PBE gives the SrBeSi(10-12) surface in P6₃/mmc, no. 194 an electron work function of 3.2 eV.
PBE gives the (110) surface of LiPtAl2 in Fm-3m an electron work function of 3.8 eV.
r²SCAN+rVV10 gives the (11-1) surface of IrB2 in C2/m an electron work function of 5.1 eV.
PBE predicts that the AlB2-type BaGa₂(10-11) surface in P6/mmm, no. 191 has an electron work function of 3.0 eV.
r²SCAN predicts that the (100) surface of ScPS in Pnma has an electron work function of 5.7 eV.
r²SCAN predicts that the (110) surface of LaRhSi in P213 has an electron work function of 2.6 eV.
r²SCAN+rVV10 gives the hexagonal PtPb(10-10) surface an electron work function of 4.2 eV.
r²SCAN+rVV10 predicts that the (311) surface of Hf2ReAu in Fm-3m has an electron work function of 3.8 eV.
r²SCAN+rVV10 predicts that the CaRu₂As₂(001) surface in I4/mmm, no. 139 has an electron work function of 2.1 eV.
PBE predicts that the CrIr(001) surface in Pmma, no. 51 (no spin) has an electron work function of 5.0 eV.
PBE predicts that the (21-30) surface of Li2Ir in P6/mmm has an electron work function of 3.6 eV.
r²SCAN+rVV10 predicts that the Ti₃Pt₂Pb₂(001) surface in I4/mmm, no. 139 has an electron work function of 4.1 eV.
r²SCAN+rVV10 predicts that the La₃SnN(211) surface in Pm-3m, no. 221 has an electron work function of 2.5 eV.
r²SCAN predicts that the Hf₃P₂(111) surface in Pnma, no. 62 has an electron work function of 4.1 eV.
r²SCAN predicts that the RbBaAl₃Si(001) surface in P4/nmm, no. 129 has an electron work function of 1.5 eV.
r²SCAN predicts that the Ta₅Ga₃(10-11) surface in P6₃/mcm, no. 193 has an electron work function of 4.1 eV.
r²SCAN+rVV10 gives the Ba₂ThP₂(0001) surface in P-3m1, no. 164 an electron work function of 3.1 eV.
PBE gives the CuAl2-type Zr₂Rh(101) surface an electron work function of 3.7 eV.
r²SCAN gives the LiLa₂CCl₂(0001) surface in P-3m1, no. 164 an electron work function of 1.7 eV.
PBE predicts that the (010) surface of Th3CN2 in Immm has an electron work function of 2.5 eV.
r²SCAN+rVV10 gives the (111) surface of Pa2SbTe in Fm-3m an electron work function of 3.5 eV.
r²SCAN+rVV10 gives the ScAu₂Al(110) surface in Fm-3m, no. 225 an electron work function of 4.0 eV.
r²SCAN+rVV10 gives the LaIrSb(100) surface in Pnma, no. 62 an electron work function of 2.4 eV.
r²SCAN predicts that the Mg₂In(001) surface in Cmcm, no. 63 has an electron work function of 3.6 eV.